First-principles data

HISS run on Ti3Ni3GeSi2, (10-10) film, about 10 Å thick (on the ordered crystal's own axes) finished: theoretical electronic band gap = 0.00 eV
DFT-HSE06 run on SrMg2Rh (space group Cmcm), (001) surface, 12.0 Å film finished: work function φ = 3.25 eV
DFT-HSE06 run on intermetallic Ag3Cu (space group P4/nmm) finished: N(E) within ~0.4 eV of E_F = 0.257 states/eV per atom
PET-MAD-S 1.6 (machine-learned potential) run on intermetallic Au4Ag3In2 (space group C2/m) finished: formation energy from the elements = -0.11 eV atom⁻¹
AM05 run on Ga24Al8AsN27P4 (space group P3m1) finished: N(E) within ~0.4 eV of E_F = 0.045 states/eV per atom
DFT-r2SCAN run on Ti2GeO6 (space group P4_2/mnm), Hf-on-Ti substitution, 1 out of 8 finished: substitutional energy = -0.95 eV
r2SCAN+SOC run on half-Heusler NiMgSb (space group F-43m) finished: N(E) within ~0.4 eV of E_F = 0.466 states/eV per atom
DFT-r2SCAN run on intermetallic TiRh4Zn2Al (space group P4/mmm), neutral Ti vacancy, 32-atom host supercell finished: avg. 1NN radial relaxation around the defect (+ outward, − inward) = -0.012 Å, largest displacement of a host atom = 0.039 Å
DFT-HSE06 run on LaCu2P2 (lanthanum copper phosphide) (space group P-3m1), (11-20) surface plane, 7.9 Å slab finished: N(E) within ~0.2 eV of E_F = 0.397 states/eV per atom
DFT-r2SCAN run on Sn3Si4C3 (space group Cm), neutral Sn vacancy (site 1 of 3), 30-atom host supercell finished: largest displacement of a host atom = 2.365 Å
DFT-r2SCAN run on hcp Al(10-11) surface, 6.5 Å slab finished: average nearest-neighbor distance = 2.799 Å, distance between the top and bottom atomic planes of the slab = 4.617 Å, shortest interatomic distance d_min = 2.790 Å
DFT-HSE06 run on V2OF4 (space group P-1) finished: unit cell dimension a = 4.848 Å, lattice constant b = 5.578 Å, unit-cell parameter c = 6.744 Å
BEEF-vdW run on intermetallic Mo5Ag(110) surface (space group C2/m), 7.7 Å slab finished: N(E) within ~0.2 eV of E_F = 0.876 states/eV per atom
vdW-DF2 run on PrRh2Si2 (space group I4/mmm) finished: net magnetization = 0.45 μB/atom
vdW-DF-cx run on intermetallic MgZrCo(001) surface (space group Cmcm), 11.9 Å slab finished: N(E) within ~0.2 eV of E_F = 0.863 states/eV per atom
DFT-HSE06 run on Pb2PdCl6 (space group P21/c), (001) surface, 4.0 Å film finished: average nearest-neighbor distance = 2.447 Å, distance between the top and bottom atomic planes of the slab = 3.376 Å, shortest interatomic distance d_min = 2.308 Å
PET-OMAD-S (machine-learned potential) run on PtPd4Ag4 (space group I4/mmm) finished: Voigt–Reuss–Hill shear modulus = 52.17 GPa, VRH-averaged elastic modulus E = 141.0 GPa, elastic stiffness c11 = 238.2 GPa, elastic stiffness c12 = 98.88 GPa, elastic stiffness c13 = 137.9 GPa, elastic stiffness c33 = 199.9 GPa
DFT-HSE06 run on Al2AsSb (space group Pmc2_1) finished: conduction-band effective mass = 0.19 m₀
v2-sregTM run on intermetallic Pd2AuIn2(100) surface (space group P4/mbm), 7.4 Å slab finished: N(E) within ~0.2 eV of E_F = 0.394 states/eV per atom
HISS run on intermetallic TiPt2Ga (space group Pmmn), neutral Ti antisite on the Pt site, 32-atom host supercell finished: N(E) within ~0.4 eV of E_F = 0.345 states/eV per atom
SevenNet-l3i5 (machine-learned potential) run on intermetallic ScNiGa2(001) surface (space group Cmcm), 6.4 Å slab finished: γ_surf = 1.25 J/m²
HISS run on intermetallic Mg8Bi (space group I4/mmm), neutral Bi vacancy, 72-atom host supercell finished: N(E) within ~0.4 eV of E_F = 0.349 states/eV per atom
DFT-r2SCAN run on Ta2WMo (space group F-43m), Ag substituting for Mo, 1 in 8 finished: N(E) within ~0.4 eV of E_F = 0.696 states/eV per atom
DFT-PBEsol run on Y2FeC2 (space group C2/m), (001) surface, 16.9 Å film finished: work function φ = 2.44 eV